Calculated properties

Task: estimate the PBEsol result for H diffusion in bulk Rh (remark: the same calculation in r2SCAN missed its lab check).
Answer: activation energy of diffusion, Ea, with any defect formation energy included 0.49 eV

Q: What does r2SCAN give for Si migration in bulk fcc Al (remark: this method missed its lab check)?
A: The activation energy of diffusion, Ea, with any defect formation energy included is 1.35 eV.

Q: What does RPBE give for Pt diffusion along the Σ9 (221)[1-10] STGB in fcc Cu (remark: the same calculation in r2SCAN missed its lab check)?
A: The sum of migration energy along [1-10] and any defect formation energy is 0.93 eV and the sum of migration energy along [11-4] and any defect formation energy is 0.93 eV.

Task: estimate the r2SCAN result for H migration in bulk fcc Ag (remark: this method missed its lab check).
Answer: activation energy of diffusion, Ea, with any defect formation energy included 0.18 eV

Task: estimate the RPBE result for H diffusion along the (10-11)[1-210] symmetric tilt grain boundary in hcp Ru (remark: the same calculation in r2SCAN missed its lab check).
Answer: sum of migration energy along [1-210] and any defect formation energy 0.35 eV, sum of migration energy along [10-1-2] and any defect formation energy 0.64 eV, minimum activation energy over directions, referenced to bulk diffusion -0.14 eV and activation energy of the triple product sδD_gb minus that of bulk diffusion (easiest direction) -0.20 eV

Task: estimate the PBEsol result for Ge diffusion along the Σ5 (310)[001] symmetric tilt grain boundary in fcc Au (remark: the same calculation in r2SCAN missed its lab check).
Answer: sum of migration energy along [1-30] and any defect formation energy 0.89 eV

Task: estimate the PBEsol result for Mo self-diffusion along the Σ3 (111)[1-10] symmetric tilt grain boundary in bcc Mo (remark: the same calculation in r2SCAN missed its lab check).
Answer: sum of migration energy along [1-10] and any defect formation energy 1.58 eV, sum of migration energy along [11-2] and any defect formation energy 1.58 eV and minimum activation energy over directions, referenced to bulk diffusion -2.64 eV

Q: What does PBEsol give for C diffusion along the Σ9 (114)[1-10] symmetric tilt grain boundary in bcc W (remark: the same calculation in r2SCAN missed its lab check)?
A: The sum of migration energy along [1-10] and any defect formation energy is 1.82 eV, the sum of migration energy along [22-1] and any defect formation energy is 3.83 eV, the minimum activation energy over directions, referenced to bulk diffusion is 0.25 eV and the activation energy of the triple product sδD_gb minus that of bulk diffusion (easiest direction) is -2.93 eV.